DFT results

rev-vdW-DF2 on r2SCAN+rVV10 geometries gives the reaction Si-N + H2O → Si-OH + H-N of one molecule with one Si-N bond in amorphous SiBCN with 8% H (modelled as Si28B24N54C8H10) (at one 1.71 Å bond picked as typical, with the attacked Si bonded to 3 N and 1 C, and the leaving N to 1 H and 2 Si at angles of 114° and 128° to the bond) (remark: the same calculation in r2SCAN+rVV10 missed its lab check on reaction energies; the glass is a bond-switching model; this glass's gap and easiest reactions may be those of defects; the attacked bond doesn't fully break) a reaction energy relative to the gas-phase molecule and the pristine glass (negative = exothermic) of 1.07 eV.
RPBE//rev-vdW-DF2 predicts that the dissociation of adsorbed AlH into adsorbed Al and adsorbed H on Al/Ir-terminated IrAl(110) (remark: this method puts whole depositions too far uphill) has an energy of reaction with all species adsorbed separately of 0.02 eV.
optB88-vdW//rev-vdW-DF2 gives CH2CH2OH(ads) → CH2CHOH(ads) + H(ads) on the Cu(111) surface (remark: not checked against measurements) an energy of reaction with all species adsorbed separately of 0.13 eV.
RPBE//rev-vdW-DF2 gives CH3CH(CH3)CH2CH(CH3)CH3(ads) → CH3CH(CH3)CH2C(CH3)CH3(ads) + H(ads) on the Ru(10-15) surface (remark: not checked against measurements) an energy of reaction with all species adsorbed separately of 0.19 eV.
r2SCAN+rVV10 gives the reaction MoCp2H2 → MoH(C5H5)2* + H* (MoCp2H2 = bis(cyclopentadienyl)dihydridomolybdenum) at a full inhibitor layer of acetylacetone (enol) (bound by Hacac → C5H7O2* + ½ H2; 2.7 per nm²), less one molecule per cell, on clean W(110) surface (surface cell area 1.48 nm²) (remark: not checked against measurements) an energy of the adsorbed products relative to the separated reactants of -2.95 eV.
HSE06-D3(BJ)//r2SCAN+rVV10 predicts that the reaction O-H* + HfCl4 → O-HfCl3* + HCl on methylated amorphous SiO2 (a model of SiOCH), with 2.8 Si-CH3 and 1.4 OH per nm² (1.45 nm² cell) (remark: not checked against measurements; one patch of a glass that a learned potential made; the slab may have a lower form) has an energy of the adsorbed products relative to the separated reactants of -0.66 eV, a reaction energy from the separated reactants to the separated products of -0.32 eV, an overall energy change from isolated reactants to isolated products (with annealing of the surface) of -0.46 eV and a desorption energy of the gaseous by-product of 0.33 eV.
HSE06-D3(BJ)//r2SCAN+rVV10 predicts that the reaction SiMe3(NMe2) → SiMe3* + NMe2* (SiMe3(NMe2) = (dimethylamino)trimethylsilane) on amorphous Al2O3 with 7.2 × 10¹⁴ F atoms/cm² (surface cell area 1.11 nm²) (remark: not checked against measurements; a product has no bond to the surface, and might desorb; one patch of a glass that a learned potential made; the slab has a lower form) has an energy of the adsorbed products relative to the separated reactants of -0.94 eV.
optB88-vdW//r2SCAN+rVV10 predicts that the reaction NH2* + pyrrole → NC4H4* + NH3 on a-Si3N4 slab terminated by NH2 (4.3 nm⁻²) and NH (4.3 nm⁻²) (surface cell area 1.16 nm²) (remark: not checked against measurements; its edge-sharing tetrahedra may be unusually reactive; one patch of a glass that a learned potential made; the slab has a lower form) has an energy of the adsorbed products relative to the separated reactants of -0.63 eV, a reaction energy from the separated reactants to the separated products of -0.40 eV and a desorption energy of the gaseous by-product of 0.22 eV.
r2SCAN+rVV10//rev-vdW-DF2 predicts that the reaction SiCl* → Cl* + Si* on Si-terminated CoSi2(111) (remark: not checked against measurements) has an energy of reaction with all species adsorbed separately of 0.38 eV.
r2SCAN+rVV10 predicts that the reaction Se-Se + HF → Se-F + H-Se of one molecule with one Se-Se bond in amorphous GeSe2 (lowest found in a search over such bonds) (remark: this method missed its lab check on reaction energies; a learned potential made the glass) has a reaction energy relative to the gas-phase molecule and the pristine glass (negative = exothermic) of 0.74 eV.
optB88-vdW//r2SCAN+rVV10 predicts that the reaction SiH2I2 → SiH2I* + I* at a full inhibitor layer of aniline (bound by aniline → C6H6N* + ½ H2; 4.5 per nm²) on bare TiN(100) (1.78 nm² cell) (remark: not checked against measurements) has an energy of the adsorbed products relative to the separated reactants of 0.34 eV.
RPBE//rev-vdW-DF2 predicts that the reaction NbBr* + H* → Nb* + HBr* on Si-terminated NbSi2(10-12) (remark: this method puts whole depositions too far uphill; the surface itself rearranges) has an energy of reaction with all species adsorbed separately of 2.47 eV.